Calculated properties

| formula | symmetry | system | method | remark | result |
|---|---|---|---|---|---|
| MgYNO | P4/mmm, #123 | - | DFT (PBEsol) | - | modulus of rigidity (Hill average) 115.5 GPa; Young's modulus (Voigt–Reuss–Hill average) 278.4 GPa; elastic tensor component C11 292.4 GPa; elastic tensor component C12 66.58 GPa; elastic tensor component C13 88.59 GPa |
| SrCu₄In | F4̄3m, #216 | - | r2SCAN meta-GGA | - | density ρ 7.635 g cm⁻³; mean distance to the closest neighbouring atom 2.724 Å; cell parameter a 7.351 Å; average distance from the Sr site to its 16 nearest neighbors 3.084 Å |
| Pt₆CuSb | Fm3̄m, #225 | - | SG4 | without LO-TO splitting | top zone-centre optical mode 203 1/cm |
| LaTiZnGe₂ | I4̄m2, #119 | - | HSE06 hybrid DFT | - | DOS within ~0.2 eV of EF 0.238 states/eV per atom; spin polarisation in the vicinity of the Fermi level 39.20 %; largest local magnetic moment (spin contribution) 0.571 μ_B |
| Mg₅Cu₃ | Cmmm, #65 | - | r2SCAN meta-GGA | - | density ρ 3.882 g cm⁻³; mean distance to the closest neighbouring atom 2.742 Å; mean radius of the first coordination shell around the copper site 2.819 Å |
| TiSi3C4 | Amm2 | - | PBEsol+DMFT | - | largest lasting magnetic moment of any d shell in the paramagnetic regime 0.000 μ_B; maximum instantaneous local moment of a d shell 1.436 μ_B |
| Pt2Mo-type VNi2 | Immm | -2.4% biaxial strain in the (001) plane, other dimensions held | DFT (PBEsol) | - | lowest Γ-point phonon frequency excluding acoustic modes (imaginary reported as negative) 210.4 1/cm |
| MgAlInSe4 | Imma | - | DFT (PBEsol) | doubtful | mean electronic dielectric constant ε∞ 7.644; long-wavelength index of refraction (isotropic average) 2.765 |